{"compound": "K2NaInP2", "space_group": "C2/c", "system": "Mg substituting for In, 1 in 4", "method": "PBE", "remark": "doubtful: the moment doesn't fit the electron count, so bands are partly filled on this k-mesh", "total magnetic moment per cell [μB]": 0.606, "largest on-site spin moment [μB]": 0.045}
{"compound": "GeSc4Te7", "space_group": "P-3m1", "system": "neutral Va_{Sc} (site 2 of 2), 36-atom cell", "method": "PBE", "remark": "doubtful: the moment doesn't fit the electron count, so bands are partly filled on this k-mesh", "total magnetic moment per cell [μB]": 0.751, "largest on-site spin moment [μB]": 0.126}
{"compound": "ScInO3", "space_group": "R32", "system": "neutral Sc vacancy, 40-atom cell", "method": "AM05", "total magnetic moment per cell [μB]": 3, "largest on-site spin moment [μB]": 0.380}
{"compound": "BeZnO2", "space_group": "P3m1", "system": "Bi substituting for Zn (site 1 of 3), 1 in 12", "method": "LDA", "remark": "doubtful", "total magnetic moment per cell [μB]": 0.000, "largest on-site spin moment [μB]": 0.000}
{"compound": "NbRb3O8", "space_group": "I-42m", "system": "neutral Va_{Rb} (8-fold site), 24-atom cell", "method": "LDA", "total magnetic moment per cell [μB]": 0.999, "largest on-site spin moment [μB]": 0.105}
{"compound": "Ca4Sb2Se", "space_group": "P-6m2", "system": "Sn substituting for Sb, 25% Sn", "method": "PBE", "total magnetic moment per cell [μB]": 1, "largest on-site spin moment [μB]": 0.117}
{"compound": "Al4P3As", "space_group": "R3m", "system": "neutral P vacancy (site 2 of 3), 32-atom cell", "method": "PBE", "remark": "doubtful: the moment doesn't fit the electron count, so bands are partly filled on this k-mesh", "total magnetic moment per cell [μB]": 0.555, "largest on-site spin moment [μB]": 0.033}
{"compound": "β-ZrBaP2O8", "system": "Ge_{P}, 1 in 6", "method": "PW91", "total magnetic moment per cell [μB]": 1, "largest on-site spin moment [μB]": 0.408}
{"compound": "WSTe", "space_group": "P-6m2", "system": "neutral W vacancy (next to 6 Te), 36-atom cell", "method": "r2SCAN", "remark": "doubtful", "total magnetic moment per cell [μB]": 0.373, "largest on-site spin moment [μB]": 0.046}
{"compound": "Ga12SbTe8Se3", "space_group": "P3", "system": "far pair", "method": "r2SCAN+D3(BJ)", "remark": "doubtful", "total magnetic moment per cell [μB]": 0.250, "largest on-site spin moment [μB]": 0.025, "energy change ΔE on forming the pair from isolated defects [eV]": 0.035}
{"compound": "2H-MoSSe", "space_group": "P63mc", "system": "neutral Mo_{S}, 24-atom cell", "method": "rev-vdW-DF2", "total magnetic moment per cell [μB]": 2.004, "largest on-site spin moment [μB]": 1.549}
{"compound": "ZrSiC2", "space_group": "P3m1", "system": "B substituting for C (site 2 of 6), 1 in 24", "method": "LDA", "remark": "doubtful: the moment doesn't fit the electron count, so bands are partly filled on this k-mesh", "total magnetic moment per cell [μB]": 0.751, "largest on-site spin moment [μB]": 0.243}